Calculated properties

bare θ-TaN(0001), Ta termination, ordered monolayer of the carboxylic acid C13H26O2 (R-COOH → RCOO* + ½ H2, R = dodecyl), molecules packed at 5.38 per nm², 2 to a cell by rev-vdW-DF2 (remark: this kind of calculation missed its lab check; a carboxylate has bent over, and binds through its carbon too) -> z_max(molecules) − z_max(uncoated surface), excluding H atoms 15.7 Å
(001) face of bare monoclinic HfO2, ordered monolayer of the carboxylic acid C12H25NO2 (R-COOH → RCOO* + H*, R = 11-aminoundecyl, H* on a surface anion), molecules packed at 2.53 per nm², 2 to a cell by rev-vdW-DF2 (remark: this kind of calculation missed its lab check; includes a rearrangement of the surface) -> z_max(molecules) − z_max(uncoated surface), excluding H atoms 8.7 Å